ZnS(110) (F4̄3m) on NaInS₂(101̄4) (R3̄m) by r²SCAN+rVV10 with HSE06 band edges => valence offset (film less substrate) 0.738 eV, conduction offset (film less substrate) 1.34 eV
F-43m CuBr(110) on C2/m Al2O3(100), fit 2 by r²SCAN+rVV10 with HSE06 band edges => valence offset (film less substrate) 2.70 eV, conduction offset (film less substrate) -1.75 eV